Simulation summary

HSE06-D3(BJ)//r2SCAN+rVV10 predicts that the reaction O-H* + O-SnCl3* → (O)2SnCl2* + HCl (later ligand exchange; following O-H* + SnCl4 → O-SnCl3* + HCl; the grafted Sn is bonded to one O and one OH of the surface) on amorphous SiO2 with 4.1 OH/nm² (surface cell area 1.45 nm²) (remark: r2SCAN+rVV10 missed its lab check on barriers; one patch of a glass that a learned potential made) has an activation barrier of 0.89 eV, a reverse barrier (from the adsorbed products) of 0.40 eV and an overall barrier (largest rise from any state to a later one, desorption included) of 0.89 eV.